First-principles data

At the HSE06 hybrid DFT level, BaAgBi in P4/nmm shows a computed gap between filled and empty levels of 0.000 eV.

According to DFT (PBEsol), SnGe4Se3Te2 in I4mm has a volume of 24.7 Å³ per atom.

At the BEEF-vdW level, neutral Ta_Sn in Ta2V3Sn in P63/mmc (36-atom simulation cell, with respect to the elemental phases) (remark: doubtful: it includes the strain energy of another functional's geometry) shows a formation energy of -0.62 eV.

According to MS-PBEl, neutral V_S (site 5 of 5) in Mo3ReS5Se3 in Cm (24-atom simulation cell, with respect to the elemental phases) (remark: doubtful: it includes the strain energy of another functional's geometry) has a formation energy of 2.75 eV.

According to DFT (PBEsol), ordered Sc0.625Al0.375N in Pmmm has a bulk modulus of 226 GPa.

At the PET-OMAD-S (machine-learned potential) level, a neutral Ti vacancy in Ti3AuC in Pm-3m (40-atom cell, from the pure elements) shows a formation energy of 3.87 eV.

According to r2SCAN+D3(BJ)-ATM, an Al3BN2P2(11-20) slab in P3m1 (slab thickness = 4.9 Å) has a computed band gap of 1.80 eV.

According to r2SCAN meta-GGA, a neutral Te vacancy (site 7 of 9) in a sheet of Bi3InSb2Te9 (30-atom cell) has a computed widest gap near the Fermi level of 0.440 eV and a computed gap between filled and empty levels of 0.440 eV.

According to r2SCAN meta-GGA, In2MnHfTiS6 in C2 (remark: doubtful: the gap is so narrow that the bands may be inverted) has a mean electron effective mass of 0.77 electron masses.

At the r2SCAN meta-GGA level, neutral V_O (site 3 of 4) in Hf2TiSiO8 in Cmm2 (24 atoms per supercell) shows a net spin moment of the cell of 2 μB and a largest spin moment on one atom of 0.819 μB.

According to BEEF-vdW, gadolinium aluminate in R-3c has a largest spin moment on one atom of 6.761 μB. As measured, GdAlO3 (Pnma) has an ordered moment of 6.1 μB (for Gd, below 0.83 of the Néel temperature, neutron diffraction).

According to DFT (PBEsol), Ba3ScAlO6 in Cmcm has a formation energy of -3.01 eV per atom.